First-principles data

ordered GeSe0.5S1.5 in C2 was studied in PW91 (remark: doubtful: it includes the strain energy of another functional's geometry), where its enthalpy of mixing ΔH_mix from the I-42d end members GeSe2 and GeS2 equals 2.147 meV per atom.